Calculated properties

We ran r2SCAN meta-GGA on Pd2CuSn2 (#164) and found that its DOS near EF (about ±0.2 eV) is 0.273 states/eV per atom.